First-principles data

* EuPd3, (111) film, about 7 Å thick: PBEsol workfunction 3.86 eV
* Mg2ScZn (I4/mmm), (100) surface, 6.8 Å film: SOGGA N(E) within ~0.2 eV of E_F 0.901 states/eV per atom